Task: estimate the ωB97X-D3(BJ) result for gaseous Br2⁺ (doublet, cation of: bromine).
Answer: Br-Br distance 2.176 Å